BaO$_{6}$Pt$_{2}$ (space group P$\bar{3}$1m, no. 162)
functional: r2SCAN meta-GGA
shear modulus: 34 GPa
Young's modulus: 91 GPa

Ru5Ir4 (space group I4/mmm)
functional: r2SCAN meta-GGA
density: 17.02 g/cm³
energy above competing phases: 43 meV/atom
cohesive energy: 6.66 eV/atom
states at Fermi level: 0.87 per eV per atom

LaSiBr (space group P-3m1)
functional: r2SCAN+D4
formation energy: -1.50 eV per atom

Zr2Ni3Ge4 (space group Cmce)
functional: r2SCAN meta-GGA
shear modulus: 79 GPa
Young's modulus: 203 GPa

ordered Mg$_{0.75}$Zn$_{0.25}$S (space group P$\bar{4}$3m, no. 215)
functional: G0W0 with spin-orbit coupling
calculated band gap: 4.91 eV

iron diboride (FeB$_{2}$) (space group Pnma, no. 62), (100) surface plane
functional: r2SCAN+rVV10
remark: about 0.8 eV less on a face of like energy
semilocal electron affinity: 4.95 eV
semilocal ionisation energy: 5.49 eV

Al$_{24}$O$_{48}$WY$_{7}$ (space group C2, no. 5)
functional: r2SCAN meta-GGA
formation energy: -3.35 eV per atom

GaLaSn (space group P3m1, no. 156)
functional: r2SCAN+rVV10
net magnetic moment: 0.00 μB per atom

La2O2(CO3) (space group C2/c), neutral La vacancy
functional: r2SCAN meta-GGA
change of the net moment by a vacancy: 1 μB

Se$_{4}$Sn$_{3}$Sr (space group R$\bar{3}$m, no. 166), (01$\bar{1}$11) surface plane, slab: large
functional: the study of adsorption in HSE06+D4 (starting from r2SCAN+rVV10's structures)
adsorption energy of H by HSE06+D4: 1.18 eV

GaGeInS (space group I2$_{1}$2$_{1}$2$_{1}$, no. 24), (102) surface plane
functional: r2SCAN meta-GGA
surface energy: 0.59 J/m²

Er$_{2}$Ga$_{5}$Rh$_{3}$ (space group Ibam, no. 72), (121) surface plane
functional: r2SCAN meta-GGA
work function: 3.37 eV